First-principles data

According to GGA-PBEsol, cubic cesium tin bromide [Pm-3m] (+0.8% biaxial strain parallel to (001)) has a CBM effective mass of 0.08 m_0.